Calculations on Ti(N(CH3)2)2Cl2 adsorbed on Al-terminated Al3Ti(110) precovered with 2.9 CH3CH(CH2)CH3 per nm² (1.4 nm² cell) with rev-vdW-DF2 (remark: the layer rearranges into a higher form than its reference, and a lower one may exist; the search may have missed a lower arrangement of the layer) yield a largest Ti-Cl bond length inside the adsorbate of 2.34 Å.